Simulation summary

Calculations on near-interface B_Si–H complex in HfO2/SiO2/Si0.75Ge0.25(001) with Si0.75Ge0.25 strained to Si (depth 7.3 Å in Si0.75Ge0.25 from interface 1, upper Si0.75Ge0.25(001)/SiO2 interface) with HISS (remark: one site in one model; shallow levels aren't counted) yield a stable charge state q for EF anywhere in the Si0.75Ge0.25 band gap of 0.00 e. Calculations on interstitial O near the interface of SiO2 on Si0.75Ge0.25(001) strained to Si (2.5 Å into the Si0.75Ge0.25 from interface 1, bonded to 2 Si at charge 0) with r²SCAN (remark: one site in one model; shallow levels aren't counted) yield a stable charge state q for EF anywhere in the Si0.75Ge0.25 band gap of 0.00 e.